Simulation summary

[RPBE//r2SCAN+rVV10] α-cristobalite SiO2(101) with 4.9 single silanols per nm², etch step (*O)3Ti(OH) + HCl(g) → (*O)3TiCl + H2O(g) (HCl replacing OH; Ti in place of the reacting Si atom), 1.63 nm² cell (remark: not checked against measurements): E_ads of the reactant (negative if bound) = -0.16 eV, reaction energy from separated reactants to separated products = -0.30 eV, E(adsorbed products) − E(separated reactants) = -0.60 eV, desorption energy of the gas-phase product = 0.30 eV